Computed values

[LDA] Sn2PbGe3Si4 (Pm) (remark: doubtful: it includes the strain energy of another functional's geometry): excess enthalpy over a mechanical mixture of Cm Sn3Ge3Si4 and Cm Pb3Ge3Si4 = 0.368 meV per atom